| Crystal | Case | Theory | Remark | Result |
|---|---|---|---|---|
| amorphous indium gallium zinc oxide with an atomic ratio of In:Ga:Zn = 1:4:1 | Zn atom (bonded to 4 O; 2.48 Å from the defect) at interstitial H (charge +1; as a hydroxyl; nearest metals Ga at 2.4 Å, Zn at 2.5 Å, Ga at 3.1 Å, Ga at 3.2 Å and Ga at 3.3 Å) | LAK on r2SCAN geometries | such values missed their lab check; a learned potential made the glass; includes a lasting rearrangement of the glass | QCC C_Q for Zn-67 -20.7 MHz |
| single O₂ molecule in an interstitial position in low-density (4.75 g/cm³) amorphous InGaZnO₄ | - | HISS | a learned potential made the glass; not checked against measurements, and a related check on crystals missed | site-to-site σ of the effective U beside voids 0.29 eV |